TiAl3 in I4/mmm, S trapped at a vacancy of Ti / PBEsol on rescaled r²SCAN geometries (remark: not checked against measurements) / log10 of the vacancies per host atom needed to trap half of the S (100 °C): -36.5 / log10 of the vacancies per host atom needed to trap half of the S (400 °C): -20.9 / log10 of the vacancies per host atom needed to trap half of the S (800 °C): -13.7